Simulation summary

rutile TiO2 [P42/mnm], Al on Ti's site next to a vacancy of O, charge 0, spin 1/2, about C1 symmetry, nucleus: Ti with 6 O at 1.99 to 2.08 Å, with the most spin by HSE06 (remark: not checked against measurements) -> quadrupole coupling eQVzz/h of ⁴⁷Ti 36.5 MHz, field-gradient asymmetry η 0.44